Computed values

| compound | symmetry | method | average volume per atom [A^3/atom] |
|---|---|---|---|
| Zn₄RhNi | I4/mmm | r²SCAN+rVV10 | 15.5 |
| tetragonal Heusler Rh₂FeSb | - | r2SCAN | 14.9 |